Simulation summary

Task: estimate the LDA result for Ca₄Zr₃O₁₀ in P2₁/c (remark: the Ruddlesden-Popper cell can't hold tilts that may lower it).
Answer: static permittivity (at 0 K) 25.0

Q: What does PBEsol give for CdHfO₃ in R3c (remark: not checked against measurements)?
A: The static permittivity (at 0 K) is 25.6.

Task: estimate the r2SCAN+rVV10 with PBEsol's Born charges and ε∞ result for Ca₄Ti₃O₁₀ in P2₁/c (remark: this method missed its lab check; the Ruddlesden-Popper cell can't hold tilts that may lower it).
Answer: static permittivity (at 0 K) 122.0

Q: What does LDA give for Sr3Sn2O7 in Cmc21 (remark: not checked against measurements)?
A: The static permittivity (at 0 K) is 15.3.

Task: estimate the PBEsol result for rock-salt ZnO in Fm-3m (remark: this method missed its lab check; the relaxation didn't fully converge; the gap is narrow, which makes responses unsure).
Answer: static permittivity (at 0 K) 26.1

Q: What does r2SCAN+rVV10 with PBEsol's Born charges and ε∞ give for LaYbO3 in Pnma?
A: The static permittivity (at 0 K) is 30.1.

Q: What does r2SCAN+rVV10 with PBEsol's Born charges and ε∞ give for BiScO3 in R3c (remark: not checked against measurements; the cell is polar, so this may be a frozen ferroelectric's response)?
A: The static permittivity (at 0 K) is 42.5.

Q: What does LDA give for rutile TiO₂ in P4₂/mnm (remark: the same calculation in r2SCAN+rVV10 missed its lab check; functionals disagree over twofold along one direction; undoped rutile TiO2 comes out much too soft)?
A: The static permittivity (at 0 K) is 243.0.

Task: estimate the PBEsol result for orthorhombic perovskite CaZrO₃.
Answer: static permittivity (at 0 K) 40.0

Task: estimate the LDA result for rock-salt BaO in Fm-3m (remark: this method missed its lab check; the soft mode is very sensitive to the pseudopotentials).
Answer: static permittivity (at 0 K) 95.3

Q: What does LDA give for Ba₄Sn₃O₁₀ in I4/mmm?
A: The static permittivity (at 0 K) is 19.1.

Q: What does LDA give for rhombohedral perovskite PrAlO₃?
A: The static permittivity (at 0 K) is 22.7.

Q: What does r2SCAN+rVV10 with PBEsol's Born charges and ε∞ give for BaZrO3 in I4/mcm (remark: its symmetry isn't settled)?
A: The static permittivity (at 0 K) is 48.6.

Q: What does r2SCAN+rVV10 with PBEsol's Born charges and ε∞ give for Ba₂TiO₄ in Cmcm (remark: this method missed its lab check; functionals disagree over twofold along one direction; functionals give different space groups)?
A: The static permittivity (at 0 K) is 72.3.

Task: estimate the LDA result for Ca₄Hf₃O₁₀ in P2₁/c (remark: the Ruddlesden-Popper cell can't hold tilts that may lower it).
Answer: static permittivity (at 0 K) 21.7

Task: estimate the LDA result for rhombohedral KNbO3 in R3m (remark: the same calculation in r2SCAN+rVV10 missed its lab check; the cell is polar, so this may be a frozen ferroelectric's response; one mode may be slightly unstable).
Answer: static permittivity (at 0 K) 78.5

Task: estimate the r2SCAN+rVV10 with PBEsol's Born charges and ε∞ result for orthorhombic perovskite TbScO₃.
Answer: static permittivity (at 0 K) 24.9

Task: estimate the PBEsol result for AgNbO₃ in P2₁/c (remark: the same calculation in r2SCAN+rVV10 missed its lab check).
Answer: static permittivity (at 0 K) 60.9

Task: estimate the r2SCAN+rVV10 with PBEsol's Born charges and ε∞ result for SmAlO3 in Pnma.
Answer: static permittivity (at 0 K) 19.7

Q: What does PBEsol give for cubic perovskite KTaO₃ (remark: the same calculation in r2SCAN+rVV10 missed its lab check; the soft mode is very sensitive to the pseudopotentials)?
A: The static permittivity (at 0 K) is 331.0.

Task: estimate the LDA result for Ba₃Ti₂O₇ in Fmm2 (remark: the same calculation in r2SCAN+rVV10 missed its lab check; functionals disagree over twofold along one direction; functionals disagree on how polar it is; the cell is polar, so this may be a frozen ferroelectric's response).
Answer: static permittivity (at 0 K) 178.0

Q: What does r2SCAN+rVV10 with PBEsol's Born charges and ε∞ give for Ca₂TiO₄ in Pbca (remark: this method missed its lab check)?
A: The static permittivity (at 0 K) is 55.0.

Task: estimate the LDA result for macedonite (PbTiO₃) (remark: the same calculation in r2SCAN+rVV10 missed its lab check; functionals give different forms of the perovskite cell; the cell is polar, so this may be a frozen ferroelectric's response).
Answer: static permittivity (at 0 K) 124.0

Q: What does r2SCAN+rVV10 with PBEsol's Born charges and ε∞ give for Ruddlesden–Popper Ba₃Sn₂O₇?
A: The static permittivity (at 0 K) is 17.1.

Q: What does PBEsol give for Sr₄Zr₃O₁₀ in P2₁/c (remark: the Ruddlesden-Popper cell can't hold tilts that may lower it)?
A: The static permittivity (at 0 K) is 30.2.

Q: What does r2SCAN+rVV10 with PBEsol's Born charges and ε∞ give for Ca₂HfO₄ in Pbca?
A: The static permittivity (at 0 K) is 17.4.

Q: What does LDA give for SrZrO₃ in Pnma?
A: The static permittivity (at 0 K) is 32.8.

Q: What does LDA give for orthorhombic perovskite LaScO₃?
A: The static permittivity (at 0 K) is 29.7.

Q: What does PBEsol give for Ruddlesden–Popper Sr₃Zr₂O₇ in Cmc2₁ (remark: not checked against measurements)?
A: The static permittivity (at 0 K) is 28.1.

Task: estimate the r2SCAN+rVV10 with PBEsol's Born charges and ε∞ result for Sr₅Ti₄O₁₃ in Ccce (remark: this method missed its lab check; a very soft mode makes the permittivity uncertain along one axis; functionals disagree over twofold along one direction; functionals disagree on whether it's polar; the soft mode is very sensitive to the pseudopotentials).
Answer: static permittivity (at 0 K) 396.0